Q: What does r²SCAN+U give for Pb2MnNbO6 (Cm)?
A: The E<sub>f</sub> is -2.10 eV per atom.

Q: What does r²SCANh give for monoclinic ZnTiTa<sub>2</sub>O<sub>8</sub> (P2, no. 3)?
A: The E<sub>f</sub> is -2.94 eV per atom.

Task: estimate the r²SCAN+rVV10 result for Cs2ZnBrF3 (Pnma).
Answer: E<sub>f</sub> -2.54 eV per atom

Q: What does r2SCAN meta-GGA give for monoclinic Gd<sub>2</sub>CuMnO<sub>6</sub> (P2<sub>1</sub>/c, no. 14)?
A: The E<sub>f</sub> is -2.68 eV per atom.